Computed values

compound & space group & system & functional & remark & result \\
\hline
alpha-PbO & P4/nmm & - & r2SCAN+rVV10 & - & net magnetic moment μ 0.0 μB/atom \\
Ge$_4$Se$_3$S & #2 & - & the RPA on a reaction (on r2SCAN's orbitals) & - & RPA energy of the decomposition reaction yielding solid selenium 0.31 eV per Se atom \\
Mn$_3$PdF$_8$ & #3 & - & r2SCAN+U & - & largest site-resolved magnetic moment 4.24 Bohr magnetons; μ$_{0M}$ 0.22 T; energy gain of the FM state over the most stable alternative spin configuration -51 meV per magnetic atom \\
ScHfPt$_6$ & #123 & - & r²SCAN & - & volume 16 Å^3/atom \\
Cs2Rb2HgS2 & R-3m & - & r2SCAN+rVV10 & - & density 4.52 g/cm^3; formation energy ΔE$_{cp}$ relative to the most competing phases 64 meV atom⁻¹; crystal binding energy relative to isolated atoms 2.48 eV/atom \\
Ca3La2N4 & Cm & - & r²SCAN & - & density 4.34 g/cm^3; formation energy ΔE$_{cp}$ relative to the most competing phases 56 meV atom⁻¹; crystal binding energy relative to isolated atoms 4.85 eV/atom \\
Th$_3$Ni$_3$Bi$_4$ & #220 & - & HSE & - & calculated direct band gap 1.17 eV; calculated E$_{gap}$ with SO coupling 0.81 eV \\
Co$_8$Pd & #139 & compare: mixture & GGA-PBEsol & - & GGA-PBEsol atomic volume 10.97 Å^3/atom; formation energy calculated with the PBEsol functional 0.048 eV/atom; largest magnetic moment on any atom in GGA-PBEsol 1.72 Bohr magnetons \\
MgNiFeSnSe$_4$ & #11 & - & r2SCAN+rVV10 & - & volume 22 Å^3/atom \\
P4O9 & P21/m & - & HSE & - & calculated direct band gap 6.62 eV \\
Cu5GaO4 & P-3m1 & - & HSE & - & calculated VBM–CBM gap 1.4 eV \\
La$_2$ZnNiS$_5$ & #62 & - & r2SCAN+rVV10 & - & volume 21 Å^3/atom \\
Li$_6$Nb$_4$Mn$_5$H$_{30}$ & #79 & - & r²SCAN & the magnetic order is undecided & net magnetic moment μ 0.0 μB/atom \\
lithium iron nitride & #72 & - & r²SCAN & - & net magnetic moment μ 0.0 μB/atom \\
Mo$_9$Mn$_3$C$_4$(10$\bar{1}$0) surface & #194 & - & r²SCAN & - & specific surface energy 2.4 J m⁻² \\
Sc$_2$OsCd & #123 & - & r2SCAN+rVV10 & - & density 8.59 g/cm^3; formation energy ΔE$_{cp}$ relative to the most competing phases -52 meV atom⁻¹; crystal binding energy relative to isolated atoms 5.07 eV/atom; D(E$_F$) 0.47 per eV per atom \\
Mg$_2$MnNi$_3$ & #166 & - & r²SCAN & - & net magnetic moment μ 0.7 μB/atom \\
NbFeGe & #62 & double counting: fixed, bands: pbesol, kelvin: 600 & PBEsol+DMFT at 600 K with a fixed double counting, paramagnetic & - & DMFT bandgap E$_g$ in the PM phase 0.0 eV; effective mass enhancement from dynamical mean-field theory 3.30; DMFT electronic specific heat coefficient per formula unit 44.7 mJ/(mol K²); largest long-time local moment (z component, paramagnetic DMFT) 1.40 Bohr magnetons; largest DMFT instantaneous local moment m$_{inst}$ along the spin quantisation axis 2.13 Bohr magnetons \\
BaSrPb$_2$Sn$_2$ & #10 & - & r²SCAN & - & volume 36 Å^3/atom \\
K$_3$Mn$_5$Al$_2$O$_{14}$ & #8 & - & r2SCAN+rVV10 & - & bulk modulus 85 GPa \\
AgGaNb2S5 & C2 & - & r2SCAN+rVV10 & - & density 4.67 g/cm^3; formation energy ΔE$_{cp}$ relative to the most competing phases 105 meV atom⁻¹; crystal binding energy relative to isolated atoms 4.83 eV/atom \\
Sr$_4$CoN$_3$ & #12 & - & r²SCAN & - & volume 22 Å^3/atom \\
Mn$_4$Fe$_3$Sb$_3$ & #164 & - & r2SCAN+rVV10 & - & volume 18 Å^3/atom \\
Hf$_2$Nb$_2$Mn$_6$GaAl(10$\bar{1}$1) surface & #156 & - & r²SCAN & - & specific surface energy 2.3 J m⁻² \\